Calculated properties

Q: What does r2SCAN meta-GGA give for Ca2Al2SiO7 (P21) (remark: signs depend on the cell's orientation)?
A: The e$_{14}$ is -0.07 C/m2, the e$_{16}$ is 0.05 C/m2, the e$_{21}$ is -0.10 C/m2, the e$_{22}$ is -0.08 C/m2, the e$_{23}$ is -0.03 C/m2 and the e$_{25}$ is 0.16 C/m2.